Calculated properties

BaMnPF in P4/nmm / r²SCAN / modulus of the manganese nuclear quadrupole coupling e²Qq/h: 23.4 MHz / highest NQR transition frequency for Mn: 7.02 MHz / principal EFG component V_zz at the P site: -1.15 ×10²¹ V/m² / η of the EFG at P: 0.00 / principal EFG component V_zz at the F site: 1.23 ×10²¹ V/m² / η of the EFG at F: 0.00
CsK2In3F12 in R-3m / r²SCAN / modulus of the potassium nuclear quadrupole coupling e²Qq/h: 1.70 MHz / highest NQR transition frequency for K: 0.849 MHz / principal EFG component V_zz at the In site: -13.1 ×10²¹ V/m² / η of the EFG at In: 0.00 / modulus of the indium nuclear quadrupole coupling e²Qq/h: 244 MHz / highest NQR transition frequency for In: 40.6 MHz
KLiBeF4 in P63 / r²SCAN / modulus of the lithium nuclear quadrupole coupling e²Qq/h: 0.052 MHz / highest NQR transition frequency for Li: 0.026 MHz / principal EFG component V_zz at the Be site: 0.051 ×10²¹ V/m² / η of the EFG at Be: 0.00 / modulus of the beryllium nuclear quadrupole coupling e²Qq/h: 0.065 MHz / highest NQR transition frequency for Be: 0.032 MHz
Ni2AuGa in P4/mmm / r²SCAN / modulus of the gallium nuclear quadrupole coupling e²Qq/h: 4.08 MHz / highest NQR transition frequency for Ga: 2.04 MHz